SnSiTe3 [P-31m]
functional: Boltzmann equation in r²SCAN+rVV10
remark: without scattering by electrons; metallic, and in good metals electrons carry most of the heat; the lattice part leaves out scattering by electrons, so may be too high
lattice contribution to the thermal conductivity along the least conducting axis at 300 K, calculated by solving the BTE with the r²SCAN functional: 0.95 W m⁻¹ K⁻¹
average κ_lat (r2SCAN+vdW, 300 K): 2.1 W m⁻¹ K⁻¹